Sr5O4 (No. 87), barium atom occupying a strontium lattice site (5-fold site), site fraction 1/20; r²SCAN-L (remark: doubtful: it includes the strain energy of another functional's geometry); ΔE_sub: 0.47 eV
Nb3Sb2Te5 (No. 217), lead atom occupying an antimony lattice site, site fraction 1/8; optB86b-vdW (remark: doubtful: it includes the strain energy of another functional's geometry); ΔE_sub: 1.06 eV
Ba2SrO3 (No. 70), sulfur atom occupying an oxygen lattice site (site 1 of 2), site fraction 1/12; DFT-PBEsol; ΔE_sub: 1.63 eV
ScV2B6 (No. 191), manganese atom occupying a vanadium lattice site, site fraction 1/12; DFT-r2SCAN (remark: doubtful: the cells may be in different spin or electronic states, so their differences needn't come from the stated change); ΔE_sub: 1.22 eV
Zr3WN6 (No. 36), molybdenum atom occupying a tungsten lattice site, site fraction 1/4; DFT-r2SCAN (remark: doubtful); ΔE_sub: 0.41 eV
wurtzite-stannite Cu2CdSiS4, niobium atom occupying a cadmium lattice site, site fraction 1/4; DFT-r2SCAN; ΔE_sub: 1.70 eV
Sr2CaNi7B2 (C2/m), Pt substituting for Ni (6-fold site), 1 in 21; BEEF-vdW (remark: doubtful: it includes the strain energy of another functional's geometry); ΔE_sub: -1.61 eV
manganese ditelluride (No. 164), gallium atom occupying a manganese lattice site, site fraction 1/9; DFT (LDA) (remark: doubtful: it includes the strain energy of another functional's geometry); ΔE_sub: -0.24 eV